Simulation summary

[HISS + transition-state theory with a kT/h prefactor] host O atom near the interface of a-Al2O3 on a-InGaZn4O7, 3.0 Å into the amorphous Al2O3 from interface 1, total charge +1, reaction: O-H → H on another O, sought towards the channel's middle (remark: one path at one site in one model; not checked against measurements): log10 of the zero-point-corrected forward rate per second (at 125 °C) = 10.6, log10 of the zero-point-corrected forward rate per second (at 400 °C) = 11.8, log10 of the zero-point-corrected reverse rate per second (at 125 °C) = -8.2, log10 of the zero-point-corrected reverse rate per second (at 400 °C) = 0.7